Computed values

- W-doped t-HfO2 (P42/nmc) with 6.25% of cation sites substituted and 3.12% of cation sites vacant for charge compensation, stress-free, one quasi-random Hf29W2O64 cell: r²SCAN+rVV10 (remark: not checked against measurements; the tetragonal cell is distorted, and is tetragonal only on average) shortest pseudocubic lattice parameter 5.053 Å, b_pc (a_pc ≤ b_pc ≤ c_pc) 5.064 Å, longest pseudocubic lattice parameter 5.214 Å